Computed values

Crystal & Symmetry & Theory & EOM-CCSD average energy of the F-centre absorption band [eV] & Lowest F-center absorption energy (EOM-CCSD) [eV] & F-center band splitting (EOM-CCSD) [eV] \\
\hline
rock-salt MgS & Fm$\bar{3}$m, No. 225 & EOM-CCSD & 3.52 & 3.52 & 0.00 \\
F7 K3 Mg2 & I4/mmm, No. 139 & EOM-CCSD & 3.98 & 3.84 & 0.41 \\